Nb2AgC (space group P-3m1) by r2SCAN -> magnetic moment per atom 0.0 μB/atom
Pb4MgTi2WO12 (space group Pmm2) by r2SCAN -> magnetic moment per atom 0.0 μB/atom